Computed values

initially adsorbate-free Mo(110) slab with H added at an areal density of 21.5 nm⁻², recoil ejection of H from the surface, 2.728 eV primary knock-on atom H in the topmost position, 2 H–Mo bonds to the slab, directed along the normal toward vacuum, 0.84 nm² cell, 0 K, one simulation; r²SCAN molecular dynamics; elevation of H relative to its starting height at an elapsed time of 2.45 fs 0.53 Å; elevation of H relative to its starting height at an elapsed time of 5.54 fs 1.06 Å; elevation of H relative to its starting height at an elapsed time of 10.3 fs 1.57 Å; elevation of H relative to its starting height at an elapsed time of 17.54 fs 2.08 Å; elevation of H relative to its starting height at an elapsed time of 25.28 fs 2.50 Å
gaseous Sn(dmae)2, name: bis(2-dimethylaminoethoxo)tin; B2GP-PLYP-D3(BJ)//ωB97X-D3(BJ) (remark: not checked against measurements; the ion is at best metastable); adiabatic electron affinity including structural rearrangement of the anion -0.45 eV; anion VDE (rearranged anion structure) 1.20 eV
wet-etch step in which aqueous F⁻ together with NH4⁺ breaks the Ge-Si bond of GeH(SiH3)2-SiH3 (cluster model for SiGe), microsolvated by 3 additional H2O, c(preassociated etchant) = 1 mol/L, direct path without an adduct; ωB97M-V/SMD//B3LYP-D4 (remark: this method missed its lab check; ωB97M-V's barriers for Ge and SiGe are far above those from measured etch rates); Gibbs free energy of activation ΔG‡ at 25 °C for the greatest climb from the reactants or any previously reached minimum 174.7 kJ/mol; common logarithm of the transition-state theory (TST) rate per bond per second with 1 molar pre-associated etchant at 25 °C -17.8
cubic BAs, As-on-B antisite, net spin moment: 1 μB for charge +1, 0 μB for charge 0; DD-r²SCAN (remark: such values missed their lab check); vertical luminescence energy for conduction-band electron capture, initial defect charge +1 0.54 eV; vertical photoionisation energy for electron release from charge state 0 0.65 eV; classical (Franck-Condon) emission energy for radiative hole capture at charge 0 1.23 eV; vertical photoionization energy for hole emission from charge state +1 1.34 eV
amorphous In-Zn oxide (In:Zn = 1:1), O atom (bonded to 2 In and 1 Zn at 1.93 to 2.19 Å), defect-free, quenched sample 6; r2SCAN meta-GGA (remark: such values missed their lab check; a learned potential made the glass); ¹⁷O C_Q 5.09 MHz; EFG asymmetry parameter η 0.23
the fourth transition state in the aqueous cleavage of the Zr-O bond of Zr(OH)3-OZr(OH)3 (a cluster model of ZrO2) by HF2⁻, 1 further explicit water, etchant at 1 mol/L, a path on which the metal first binds the new group; at this point: Zr-O breaks; B3LYP-D4/C-PCM; Zr–O(leaving group) distance 3.205 Å; imaginary-mode frequency νi (magnitude) 101 cm⁻¹
*CHF2 → *CF2 + *H over Rh(100); harmonic transition-state theory on rev-vdW-DF2 (remark: this method missed its lab check on barriers); log10(kf/s⁻¹) at 200 °C 11.1; log10(kf/s⁻¹) at 300 °C 11.3; log10(kf/s⁻¹) at 400 °C 11.4; log10 of the reverse rate constant in s⁻¹ at 300 °C, per site at unit coverages 5.7
alpha-quartz SiO2 (P3221), C on Si's site next to interstitial Na, charge 0, spin 1/2, about C1 symmetry, nucleus: Si with 4 O at 1.61 to 1.62 Å, 2.9 Å from the atom with the most spin; DD-PBE0 on HSE06 geometries; net unpaired spin inside the atomic Voronoi polyhedron 0.017 electrons
Ge(100)-(2×1), with one H on each dimer atom, etch step (*Ge)2(*GeH)Ge• + PF5(g) → (*Ge)2(*GeH)GeF + PF4(g) (the dangling bond taking F from PF5), 1.28 nm² cell; r²SCAN+rVV10 (remark: this method missed its lab check on barriers; a state is metallic, and so sensitive to the k-mesh; other bonds change too; semilocal DFT tends to lower or remove radicals' barriers); intrinsic activation barrier (referenced to the adsorbed reactants) 0.78 eV; ΔETS vs. isolated reactants 0.32 eV; activation energy of the reverse reaction starting from the adsorbed products 0.34 eV; max(E_later − E_earlier) over all pairs of states on the reaction pathway, desorption included 1.19 eV
rock-salt MgO, substitutional Sb impurity at the Mg site, q = +1; HSE06 (partly with r²SCAN force constants) + T-matrix (remark: not checked against measurements; the defect's scattering is probably a little low; a charged defect's resonance can depend on the cell's size); f_res,min from the phonon scattering phase shifts, sharp or broad resonance 4.2 THz
amorphous In-Ga-Zn oxide (In:Ga:Zn = 4:1:1), O atom (bonded to 2 In and 2 Ga; 2.77 Å from the defect) at an O vacancy with one H 2.6 Å away (charge -1; as H on metal; the missing O was bonded to 3 In and 1 Zn; the metals nearest to the vacant site are Ga at 1.7 Å, In at 1.7 Å, In at 2.5 Å, In at 2.9 Å and Zn at 3.2 Å); LAK on r²SCAN geometries (remark: such values missed their lab check; a learned potential made the glass; metals trap two of the electrons, and in HSE06 such forms are almost never as stable as charge +1); ¹⁷O C_Q 2.64 MHz
Ag (Fm-3m), Mn on Ag's site next to a vacancy of Ag, in the lowest form on its migration path; RPBE (remark: a rival form or path lies close; the same calculation in PBEsol missed its lab check); lowest eigenvalue of the elastic dipole tensor (positive for lattice expansion) -3.4 eV; P2, elastic dipole tensor eigenvalue with P1 ≤ P2 ≤ P3 (positive for expansion) -3.2 eV; P1 (elastic dipole principal values ordered P1 ≥ P2 ≥ P3, positive for dilatation of the crystal) -3.2 eV
intermediate of the gas-phase ligand transfer TaBr5 + Al(N(CH3)2)3 → Ta(N(CH3)2)Br4 + Al(N(CH3)2)2Br, spin multiplicity 1, containing both the breaking and the forming bonds; ωB97M-V//ωB97X-D3(BJ) (remark: not checked against measurements); H(298 K) − ΣH(free reactants, 298 K) -145.0 kJ/mol
reaction Ru(CH2CHCHCH2)(PhEt)* → Ru(CH2CHCHCH)(PhEt)* + H* on Ru(0001) precovered with 7.5 NH per nm², 1.59 nm² cell, PhEt: ethylbenzene; optB88-vdW//rev-vdW-DF2 (remark: the same calculation in rev-vdW-DF2 missed its lab check on clean surfaces' barriers; the layer has a lower arrangement that the search missed; the barrier may be far too high, as the path may not begin at the reactant's lowest pose); transition-state destabilisation relative to the clean surface, both energies referenced to the gas (positive = less stable) 2.53 eV
amorphous indium gallium oxide with an atomic In:Ga ratio of 1:5, Ga atom (bonded to 4 O; 2.85 Å from the defect) at interstitial H (charge -1; as H on metal; nearest metals Ga at 1.5 Å, Ga at 2.7 Å, Ga at 2.8 Å, Ga at 2.9 Å and Ga at 3.1 Å); r2SCAN meta-GGA (remark: not checked against measurements; a learned potential made the glass; usually not the lowest form at this charge; without the cell's charged background, about 0.2 eV higher per unit of positive charge; with the core hole its sign may differ); initial-state Ga 1s core-level binding energy shift relative to the Ga average in the defect-free film 0.23 eV; initial-state Ga 1s core-level binding energy shift relative to the same atom in the defect-free structure -0.12 eV
O2 adsorbed on Al/Cu-terminated θ-CuAl2(101); r²SCAN+rVV10//rev-vdW-DF2 (remark: the same calculation in rev-vdW-DF2 missed its lab check on binding energies; some starts fell apart, so it may be short-lived); G_ads (harmonic), 10 Pa, 200 °C -1.79 eV; G_ads (harmonic), 10 Pa, 300 °C -1.54 eV; G_ads (harmonic), 10 Pa, 400 °C -1.30 eV
a-InGaZnO (In:Ga:Zn = 1:1:4), O atom (bonded to 2 In and 2 Zn; 3.36 Å from the defect) at an O vacancy (charge 0; the missing O was bonded to 2 In and 2 Zn; nearest metals In at 1.5 Å, Zn at 1.8 Å, Zn at 2.2 Å, Ga at 3.0 Å and In at 3.1 Å); LAK on r²SCAN geometries (remark: such values missed their lab check; a learned potential made the glass); ¹⁷O C_Q 1.41 MHz
a-InGaZnO (In:Ga:Zn = 10:1:1), O atom (bonded to 4 In; 3.33 Å from the defect) at an O vacancy holding one H (charge +1; as H on metal; the missing O was bonded to 3 In and 1 Ga; nearest metals Ga at 1.8 Å, In at 2.2 Å, In at 2.5 Å, In at 2.8 Å and In at 3.6 Å); r2SCAN meta-GGA (remark: such values missed their lab check; a learned potential made the glass; the structure isn't a minimum in HSE06); ¹⁷O C_Q -0.80 MHz; EFG asymmetry parameter η 0.60
zinc-blende GaAs (F-43m), Rh on Ga's site, net spin 0 μB at charge +2 and 1 μB at charge +1; HSE06 hybrid DFT (remark: one charge would lose its carrier to a band); configuration-coordinate difference ΔQ between the q = +2 and q = +1 equilibrium geometries 2.71 amu^½ Å; maximum atomic displacement between charge states +2 and +1 0.13 Å
gaseous HgI2 in the saturated vapor over solid HgI2, layered P42/nmc structure, 2 f.u. per primitive cell; r²SCAN-D4//rev-vdW-DF2 (remark: the same calculation in rev-vdW-DF2 missed its lab check on differences between like compounds; melting and decomposition are ignored; the volume may be wrong, to judge by measurements); gas-phase mole fraction at the 1 Torr saturation temperature 1
hexagonal 2H-MoTe2 (P63/mmc) with Mo sites 4.17% occupied by Os (5.4×10²⁰ dopants/cm³), bulk van der Waals crystal, ordered neutral dopants, lattice fixed at undoped-host r2SCAN+rVV10 values, mm2 (C2v) site, without spin-orbit coupling; TASK on r²SCAN+rVV10 geometries (remark: not checked against measurements); shift of the valence band maximum on doping, referenced to the host atomic cores -0.054 eV; spectral weight retained by the valence band edge 91 %; percentage contribution of osmium to the valence band maximum (VBM) 3.1 %; CBM shift upon doping, with host-core alignment -0.018 eV; fraction of spectral weight preserved at the conduction band edge 50 %; percentage contribution of osmium to the conduction band minimum (CBM) 2.5 %
diamond cubic Si, Al–Te complex (Al(Si)–Te(Si)), charge 0, spin 1/2, about C3v symmetry, nucleus: Te with 3 Si at 2.62 Å and 1 Al at 2.69 Å, part of the defect, 2.62 Å from the atom with the most spin; PBEsol on HSE06 geometries (remark: the cell is far too small for this state; the isotropic part lacks core polarization; in a test radical the isotropic part was over 25% off the all-electron value); ¹²⁵Te isotropic hyperfine parameter a -1869 MHz; anisotropic ¹²⁵Te hyperfine constant b (A∥ = a + 2b) -18.5 MHz
monoclinic ZrO2, Al–Ga complex (Al(Zr)–Ga(Zr)), charge -1, spin 1/2, about C1 symmetry, nucleus: Zr with 7 O at 2.05 to 2.28 Å, 3.44 Å from the atom with the most spin; HSE06 hybrid DFT (remark: this charge is never the stable one); CQ(⁹¹Zr) -26.0 MHz; EFG asymmetry parameter η 0.46; net unpaired spin inside the atomic Voronoi polyhedron -0.001 electrons; atomic d spin population ρd (PAW sphere) -0.001 electrons
GaAlAs2 (P-4m2) doped with silicon to 3.4×10²⁰ cm⁻³ (3.12% of the gallium sites), long-range-ordered alloy, regularly spaced neutral dopants, constrained to the pristine r2SCAN cell, no SO coupling; TASK on r²SCAN geometries (remark: not checked against measurements; the sampled k-points may miss some valleys); EF − EC (undoped host with the same number of electrons in jellium) 0.367 eV